PtRhIrTi (space group Pmmm, orthorhombic), [100] axis strained by +3%, remaining dimensions unchanged; DFT (r2SCAN) (remark: without LO-TO splitting); maximum zone-center phonon frequency (no LO-TO splitting) 208 1/cm
C15 Co2Ti (space group Fd-3m, cubic), (110)-plane biaxial strain: +3%, cell clamped out of plane; DFT (r2SCAN) (remark: without LO-TO splitting); maximum zone-center phonon frequency (no LO-TO splitting) 339 1/cm